First-principles data

crystal, space group, system, functional, remark, result
Mg3La3Ir2Au, P-62m, -, HISS, -, density of states within about 0.2 eV of the Fermi level 0.557 states/eV per atom
Ta3VW4, P4/mmm, "(110) face, 4.5 Å film", r²SCAN+D3(BJ)-ATM+SOC, doubtful, density of states within about 0.2 eV of the Fermi level 1.183 states/eV per atom
In2GaTe2Se, I4mm, -, HISS, -, density of states within about 0.2 eV of the Fermi level 0.380 states/eV per atom
Ir8Rh, I4/mmm, "(100) face, 8.1 Å film", HISS, -, density of states within about 0.2 eV of the Fermi level 0.838 states/eV per atom
TaNb9, P4/mmm, "(101) face, 9.6 Å film", AM05, -, density of states within about 0.2 eV of the Fermi level 1.117 states/eV per atom
TiAu2, I4/mmm, "(101) face, 12.7 Å film", r2SCAN, -, density of states within about 0.2 eV of the Fermi level 0.584 states/eV per atom; spin polarisation near the Fermi level 20.25 %; largest spin moment on one atom 0.639 μB
YPdGa, Pnma, "(001) face, 7.5 Å film", r2SCAN, -, density of states within about 0.2 eV of the Fermi level 0.682 states/eV per atom
Lu2Ni2In, -, "(100)-oriented film, about 7 Å thick, with Y for the outermost Lu", HSE06, -, density of states within about 0.2 eV of the Fermi level 0.499 states/eV per atom